First-principles data

According to MACE-MPA-0 (machine-learned potential), Bi3 Fe3 O12 Pb1 Ti1 (R3) has a Hill-averaged shear modulus G_H of 40.80 GPa, a Young's modulus E in the Hill approximation of 106.6 GPa, a c11 of 206.6 GPa, a c12 of 99.69 GPa, a c13 of 33.28 GPa and a c33 of 128.3 GPa.